| Compound | Space group | Theory | Result |
|---|---|---|---|
| orthorhombic Ag7Ga2Al2 | Imm2 | r2SCAN meta-GGA | real part of the relative permittivity at 633 nm -8.0; imaginary permittivity ε″ at 633 nm 17 |
| tetragonal La2MgNi4Sn3 | P-4m2 | r2SCAN meta-GGA | 5s orbital population per Sn atom (occupied states) 1.4; tin 5s band centre (filled states only, Fermi level at zero) -7.74 eV; 5p orbital population per Sn atom (occupied states) 3.1; tin 5p band centre (filled states only, Fermi level at zero) -2.73 eV |
| tetragonal MnAu5Zn | P4/mmm | r2SCAN meta-GGA | heat of formation -0.2 eV/atom |
| triclinic Am4Zr3O12 | P-1 | r2SCAN meta-GGA | electron effective mass along an axis tilted 3 degrees from [01−1] 4.4 m_e; electron effective mass along an axis tilted 8 degrees from [011] 17 m_e; conduction-band effective mass 8° off the bc-plane normal 24 m_e |
| TiCuGe | P-62m | r2SCAN meta-GGA | mean Bader basin volume V_Bader of Ti 11.1 Å³; mean Bader basin volume V_Bader of Cu 13.3 Å³; mean Bader basin volume V_Bader of Ge 19.1 Å³ |
| orthorhombic Y2Si | Cmcm | r2SCAN meta-GGA | mean atomic volume 26 A^3/atom |
| orthorhombic Ca3Zn2Ga2 | Pbcm | r2SCAN meta-GGA | electric field gradient (EFG) V_zz at zinc nuclei 5.40 ×10²¹ V/m²; EFG asymmetry (Zn) 0.14; magnitude of C_Q(Zn) 15.9 MHz; highest nuclear quadrupole resonance frequency of zinc 4.76 MHz |
| rhombohedral CsPaBr6 | R-3m | HSE06 hybrid DFT | calculated minimum direct band gap 3.35 eV; calculated band gap including spin-orbit coupling 3.10 eV; calculated spin-orbit-corrected direct band-gap energy 3.10 eV |